Calculated properties

DFT (PBE) gives the (010) facet of NiCoB (Ima2) (t_film = 4.9 Å) (remark: doubtful: it includes the strain energy of another functional's geometry) a specific surface energy of 2.96 J/m².
DFT (r2SCAN) predicts that the point defect V_N (q = 0) (site 3 of 6) in Al5GaN6 (Cm) (pure-element reservoirs, 36-atom supercell) has an E_form of 6.63 eV.